[r²SCAN] sulfur-doped R3m InGaZnO4 with a dopant concentration of 1.4×10²¹ cm⁻³ (2.78% of the oxygen sites), crystal with Ga and Zn in separate layers, periodic array of neutral dopants, site beside 1 Ga and 3 Zn, at the undoped r2SCAN lattice, a competing form, moved to the site beside 1 Zn and 3 In, site symmetry m (remark: not checked against measurements): energy relative to the preferred form with site symmetry m = 0.23 eV, average first-shell distance around sulfur = 2.372 angstrom, smallest first-neighbour distance around sulfur = 2.167 angstrom, maximum nearest-neighbour distance of S = 2.441 angstrom, displacement of the S atom from its ideal lattice site = 0.22 angstrom
[r²SCAN] 4H-SiC:Te (P63mc, 0.781% of C sites, [Te] = 3.8×10²⁰ cm⁻³), periodic array of neutral dopants, site beside 4 Si (hexagonal), at the undoped r2SCAN lattice, second-lowest competing form, site symmetry 3m (remark: not checked against measurements): energy relative to the preferred form with site symmetry m = 0.20 eV, average first-shell distance around tellurium = 2.372 angstrom, smallest first-neighbour distance around tellurium = 2.361 angstrom, maximum nearest-neighbour distance of Te = 2.375 angstrom, displacement of the Te atom from its ideal lattice site = 0.05 angstrom